At the DFT (r2SCAN) level, Ti6RuAl [#12] shows a plasma energy of 2.47 eV, an rms band velocity at the Fermi level of 2.05 ×10⁵ m/s, an electrical resistivity times electron MFP of 18.2 ×10⁻¹⁶ Ω m², an ω_p,min of 2.24 eV, a maximum plasma frequency of 2.65 eV and a resistivity × MFP along the best axis of 16.2 ×10⁻¹⁶ Ω m². At the DFT (r2SCAN) level, Ba4MnGa2S6F4 [Cmce] shows a net magnetic moment μ of 0.00 μB per atom. At the hybrid DFT (HSE06) level, BaCuInF7 [#15] shows a computed energy band gap of 5.42 eV. At the DFT (r2SCAN) level, MgZn5 [P6/mmm] shows a formation energy from the elements of -0.03 eV/atom.